{"compound": "ScZr2N3", "space_group": "P-3m1", "method": "DFT-r2SCAN", "average volume per atom [A^3/atom]": 11.8}
{"compound": "Y4NiRh2Pd(11-23) surface", "space_group": "R-3m", "system": "spin-paired calculation", "method": "DFT-PBEsol", "vacuum work function [eV]": 3.23}
{"compound": "Hf3S4", "space_group": "Pnnm", "method": "DFT-r2SCAN", "average volume per atom [A^3/atom]": 18.8}
{"compound": "Ga8Te7Se5", "space_group": "P1", "method": "r²SCAN+rVV10", "bulk elastic modulus [GPa]": 32}
{"compound": "ordered Mg0.5Zn1.5NI", "space_group": "Pbca", "system": "temperature: 300", "method": "Boltzmann equation in PET-MAD, on a structure that the potential relaxed and DFT didn't", "mean phonon thermal conductivity κph at room temperature from the Peierls-Boltzmann equation with a learned interatomic potential [W/(m K)]": 0.77, "κL along the highest-κL direction (BTE, MLIP, 300 K) [W/(m K)]": 0.83, "phonon thermal conductivity κph in the direction where it is lowest, from the Boltzmann equation with an ML potential at room temperature [W/(m K)]": 0.74, "ratio of largest to smallest principal lattice thermal conductivity at room temperature from the phonon Boltzmann equation with a machine-learnt potential": 1.12, "average isotopically pure lattice thermal conductivity at room temperature (BTE, machine-learning potential) [W/(m K)]": 0.79, "mean ratio of phonon linewidth to phonon frequency at room temperature from the Boltzmann equation with MLIP force constants [%]": 6.43}
{"compound": "Ba3Ru2O10", "space_group": "P3", "system": "temperature: 300", "method": "DFT-r2SCAN", "remark": "without scattering by spins", "phonon thermal conductivity κph in the direction where it is highest, from the Boltzmann equation with r2SCAN at room temperature [W/(m K)]": 0.48, "κL (avg., isotopically pure, 300 K, r2SCAN-BTE) [W/(m K)]": 0.45, "κph,a (300 K, r2SCAN BTE) [W/(m K)]": 0.43, "lattice thermal conductivity along the b axis at room temperature (BTE, r2SCAN) [W/(m K)]": 0.43, "r2SCAN BTE lattice thermal conductivity along c at room temperature [W/(m K)]": 0.48}
{"compound": "infinite-layer SrFeO2", "space_group": "P4/mmm", "system": "temperature: 300, grain: 50", "method": "Boltzmann equation in r²SCAN+U", "remark": "without scattering by spins", "orientation-averaged phonon thermal conductivity at room temperature from r²SCAN+U Boltzmann transport calculations [W/(m K)]": 7.31, "κ_lat along the lowest-conductivity axis (T = 300 K, BTE, r²SCAN+U) [W/(m K)]": 4.82, "ratio of maximum to minimum directional lattice thermal conductivity at room temperature from the Boltzmann transport equation with r2SCAN+U": 1.77, "mean phonon thermal conductivity κph at room temperature and 50 nm grain size calculated using r2SCAN with a Hubbard U correction [W/(m K)]": 5.1}
{"compound": "CdI2-type GeTe2", "method": "G₀W₀@r²SCAN", "inelastic mean free path of electrons at 5 eV from one-shot GW [nm]": 1.3, "τh at 2 eV (G₀W₀) [fs]": 2.5, "hole IMFP at 2 eV (G0W0) [nm]": 1.8}
{"compound": "TiWC2", "space_group": "P6_3/mmc", "method": "DFT-r2SCAN", "density [g/cm3]": 10.51, "energy above the convex hull of competing phases [meV per atom]": 10, "atomization energy per atom [eV atom⁻¹]": 7.57, "electronic DOS g(EF) [per eV per atom]": 0.09}
{"compound": "Tl3Ni4InO14", "space_group": "R-3m", "method": "r²SCAN+U", "density [g/cm3]": 8.53, "energy above the convex hull of competing phases [meV per atom]": 62}
{"compound": "manganotapiolite (MnTa2O6)", "method": "derived from displacements and Berry phases for the dielectric response (r²SCAN+U)", "lowest IR-active phonon frequency [1/cm]": 110}
{"compound": "Sb3Te2", "space_group": "R-3m", "method": "rev-vdW-DF2", "average volume per atom [A^3/atom]": 31.6}